Calculated properties

According to r2SCAN+rVV10, zirconium vanadium nitride (ZrVN<sub>2</sub>) [P-6m2] (remark: doubtful) has a mean Fermi velocity of 3.127 10⁵ m/s.